According to DFT (r2SCAN), KRh2As2 (I4/mmm) has a density of states at the Fermi energy of 0.29 per eV per atom.